First-principles data

compound; symmetry; case; theory; result
HfZrGe2O8; I-4m2; -1.5% biaxial strain in the (100) plane; PBEsol; "lowest optical phonon frequency at Γ (imaginary shown as negative) 75.82 cm-1; average ε∞ 4.406; n∞ (orientational average) 2.099"
SrPt2Hg3; P6/mmm; -; r²SCAN; "density of states within about 0.2 eV of the Fermi energy 0.381 states/eV per atom; isotropic shear modulus μ (Hill approximation) 23.46 GPa; aggregate Young's modulus Y (VRH) 64.63 GPa; C11 97.74 GPa; C12 65.93 GPa; C13 85.83 GPa"
In₂CaSi₂; P3̄m1; -; PBEsol; bulk modulus B 53 GPa
NiAgSb₂; P3̄m1; -; HSE06; calculated Eg 0.00 eV